Q: What does r2SCAN with a full core hole give for an O atom (neighbours Ga at 1.82 Å (which has 4 O), Ga at 1.89 Å (4 O), Zn at 2.00 Å (4 O)) in amorphous GaZnO_x (Ga/Zn = 1/2) (defect-free, quenched sample 5, 1 eV broadening, energy scale calibrated to ZnO's measured peak) (remark: not checked against measurements; a learned potential made the glass)?
A: The peak absorption cross section at the oxygen K edge (1st peak out of 3) is 1.11 Mb, the cross section at the 2nd of 3 maxima in the O K-edge NEXAFS is 0.64 Mb and the O K-edge absorption cross section at the 3rd of 3 peaks is 0.41 Mb.

Task: estimate the rev-vdW-DF2 result for cyclo-[C(CHCH)CHCHCHCH] on Al-terminated Ni$_2$Al$_3$(10-11).
Answer: smallest bond length between C of the adsorbate and Al of the surface 1.99 Å and longest intra-adsorbate C-C bond length 1.52 Å

Q: What does HSE06-D3(BJ)//r2SCAN+rVV10 give for the etch step Br(g) → Br (on its neighbour Ge), with none of the surface's bonds parted (the first reaction of Br• near the Ge-Ge back bond of (*Ge)GeBr3; once the site has reacted with 2 HBr) on Ge(100)-(2×1), with one H on each dimer atom (1.28 nm² cell) (remark: this method missed its lab check on barriers; a barrierless path may exist; a lower path may exist; another bond may react more easily; its electronic state is in doubt; semilocal DFT tends to lower or remove radicals' barriers; the etchant has already bound at the start; the saddle may be that of another motion)?
A: The activation barrier from the start of the path is 0.53 eV.

Q: What does HSE give for Ni on Hf's site in HfSiO4 [I41/amd] (charge -1, spin 3/2, about Cs symmetry, nucleus: O with 1 Si at 1.62 Å and 1 Hf at 2.09 Å, 2.35 Å from the atom with the most spin)?
A: The l = 1 component of the spin population in the atom's PAW sphere is 0.090 electrons.

Task: estimate the r2SCAN+rVV10 result for the band of the bend of SiH bonded to Ge and two Si (2 modes per cell) beside the reacting site before the step SiHCl3(g) → SiHCl2* + Cl* (at two bonded surface atoms (bare Ge and bare Ge)) on otherwise H-covered Si(110) (1.3 nm² cell).
Answer: harmonic wave number of the lowest-energy mode in the band 609 cm^-1 and ν̃_harm of the band's highest-wavenumber component 640 cm^-1

Task: estimate the HSE06 ΔSCF on r2SCAN geometries result for a pair made of silicon replacing hafnium and niobium replacing hafnium in monoclinic HfO$_2$ [P2$_1$/c, #14] (charge +1, atom: Nb with 7 O at 1.94 to 2.25 Å, part of the defect) (remark: such values missed their lab check, which had only other elements).
Answer: Nb 3d BE shift referenced to the niobium-on-hafnium defect with charge +1 -0.38 eV

Task: estimate the r²SCAN result for a Zn atom (bonded to 5 O; 2.79 Å from the defect) at an O vacancy holding one H (charge +1; as H on metal; the missing O was bonded to 2 Ga and 1 Zn; nearest metals Ga at 1.7 Å, Zn at 2.1 Å, Ga at 2.8 Å, Zn at 2.9 Å and In at 3.4 Å) in amorphous In-Ga-Zn oxide (In:Ga:Zn = 2:1:2) (remark: such values missed their lab check; a learned potential made the glass; includes a lasting rearrangement of the glass).
Answer: ⁶⁷Zn NMR quadrupolar coupling parameter C_Q -21.9 MHz and quadrupolar asymmetry 0.56

Q: What does r2SCAN with semicore states give for an O atom (bonded to 3 In at 2.04 to 2.11 Å) (the lower in coupling of 2 such) in glassy In$_2$O$_3$ (defect-free, quenched sample 5) (remark: such values missed their lab check; a learned potential made the glass)?
A: The ¹⁷O NMR quadrupolar coupling parameter C_Q is 4.91 MHz.

Q: What does r²SCAN give for an O atom (neighbours Zn at 1.88 Å (which has 4 O), In at 2.10 Å (5 O), In at 2.14 Å (6 O); 2.38 Å from the defect) at an O vacancy with one H 3.4 Å away (charge -1; as H on metal; the missing O was bonded to 2 In, 1 Ga and 1 Zn; the metals nearest to the vacant site are In at 1.9 Å, In at 1.9 Å, In at 2.5 Å, Zn at 2.5 Å and Ga at 3.3 Å) in a-InGaZnO (In:Ga:Zn = 3:1:1) (remark: not checked against measurements; a learned potential made the glass; metals trap two of the electrons, and in HSE06 such forms are almost never as stable as charge +1; without the cell's charged background, about 0.2 eV higher per unit of positive charge; with the core hole its sign may differ)?
A: The initial-state oxygen 1s core-electron binding energy minus its mean value in the film without defects is -1.35 eV and the initial-state ΔBE(O 1s) vs. the same atom without the defect is -1.20 eV.

Task: estimate the LAK on r2SCAN geometries result for ZnSe (F-43m) with Na on 6.25% of the Zn sites (1.4×10²¹ cm⁻³) (periodic array of neutral dopants, at the undoped r2SCAN lattice, no spin-orbit coupling) (remark: the same calculation in HSE06 missed its lab check).
Answer: calculated change in E$_g$ with doping (host-like valence edge to host-like conduction edge) 0.094 eV

Task: estimate the r²SCAN result for Mn at the Ir(111)/α-Al$_2$O$_3$(0001) coincidence interface with Al-terminated α-Al$_2$O$_3$ (substituting on the most open Ir site, one solute atom per 0.77 nm², matched at 3:1 surface cells, rotated by 30°, Al2O3 strained by -1.1% and -1.1%) (remark: not checked against measurements; an idealized interface, with no sites tried inside the Al2O3; the cell's two interfaces act on each other across the thin layer).
Answer: solute binding energy relative to a substitutional site in bulk Ir, negative if bound -0.15 eV

Task: estimate the PBE0-D3(BJ)/SMD//B3LYP-D4 result for H$_3$O⁺-mediated Si–O bond hydrolysis in Si(OSiH$_3$)(CH$_3$)$_2$–OSiH$_3$ (low-k SiCOH cluster model) in aqueous solution (3 further explicit waters, etchant at 1 mol/L, an alternative to the lowest path found, associative path) (remark: this method missed its lab check; probably too high, as the hydronium must stay beside the bond).
Answer: overall free-energy barrier ΔG‡ (25 °C, largest climb from the reactants or any earlier minimum) 94.1 kJ mol⁻¹

Task: estimate the RPBE//r2SCAN+rVV10 result for the reaction O-GaMe2* + iPrOH → O-GaMe(OiPr)* + CH4 (co-reactant's ligand exchange; following O-H* + GaMe3 → O-GaMe2* + CH4; the grafted Ga is bonded to one O and one OH of the surface) on α-cristobalite SiO2(101) with 4.9 single silanols per nm² (1.63 nm² cell) (remark: not checked against measurements).
Answer: adsorption energy E$_{ads}$ of the reactant (negative = exothermic) -0.23 eV, energy of the separated products relative to the separated reactants -0.81 eV, reaction energy at the best site found, after byproduct desorption and relative to the separated reactants -0.90 eV, ΔE (separated reactants → adsorbed products, before desorption) -0.46 eV and ΔE$_{des}$ (gaseous product) -0.35 eV

Q: What does r²SCAN give for potassium replacing molybdenum in MoC [P-6m2, #187] (remark: not checked against measurements)?
A: The heat of solution of potassium (references: bulk K and bulk Mo) is 10.08 eV.

Task: estimate the r2SCAN+rVV10 result for the removal of one surface atom as AlF3(g) on rearranged form of fluorinated α-Al2O3(1-102), with terminal F and bridging F, after adsorbing 6.6 HF per nm² (1.22 nm² cell) (remark: not checked against measurements; a rebuilt layer, which a real surface needn't reach; an upper bound).
Answer: ΔE$_{rem}$ (minimum over sites found, any ligands supplied by the surface) 3.10 eV

Q: What does transition-state theory on r2SCAN+rVV10 give for the etch step (*NH)2(*O)SiF + HF(g) → (*NH)2SiF2 + *OH (HF breaking the Si-O back bond) on amorphous Si2N2O with 1.7 NH2, 3.4 OH and 3.4 NH per nm² (at the Si that starts bonded to F at 1.59, O at 1.64, N at 1.69 and N at 1.71 Å, whose 1.64 Å bond breaks, 1.18 nm² cell) (remark: this method missed its lab check on barriers; a higher saddle may lie on the way; its edge-sharing tetrahedra may be unusually reactive; one patch of a glass that a learned potential made; one site of one small amorphous model; the surface is metastable, as it has a lower form)?
A: The log10 of the elementary-step rate constant in s⁻¹ from the adsorbed state at T = 25 °C is -18.3, the log10 of the elementary-step rate constant in s⁻¹ from the adsorbed state at T = 250 °C is -4.9 and the log10 of the elementary-step rate constant in s⁻¹ from the adsorbed state at T = 600 °C is 2.3.